Calculated properties

Calculations on the Sr-Y-Pt compound SrY4Pt4 [C2/m] with r2SCAN yield a D(E) averaged from about 0.4 eV below to about 0.4 eV above EF of 0.663 states/eV per atom.

With PBEsol, we obtain for As substituting for P (4-fold site) in ThCo2P2 [P4/nmm] (1 in 12) a D(E) averaged from about 0.4 eV below to about 0.4 eV above EF of 0.423 states/eV per atom, a spin polarisation of the electronic states near the Fermi level of 3.61 %, a total spin moment ms of the cell of 3.301 Bohr magnetons and a highest spin moment of any atom of 0.661 Bohr magnetons.

Calculations on a two-dimensional (2D) nanosheet of Ni3GaTe2 (nickel gallium telluride) [P63/mmc] (1 monolayer) with r2SCAN+D3(BJ) yield a cleavage energy Ecl of 0.54 J m⁻².

Calculations on CsHg2TlTe3Se [P1] with PET-MAD-S 1.6+D3(BJ) (machine-learned potential) yield a transverse wave speed cT in a polycrystalline solid of 1.101 km s⁻¹ and a ΘD (elastic) of 107.6 K.